Simulation summary

Calculations on Al on Hf's site next to In on Hf's site in monoclinic HfO2 in P21/c (charge -2, atom: O with 1 Al at 1.86 Å, 1 Hf at 2.08 Å and 1 In at 2.16 Å, 1.9 Å from the defect) with r²SCAN yield a Bader charge of O (ground state) of -1.41 e and a change in the Bader charge of O (from the perfect crystal) of -0.12 e.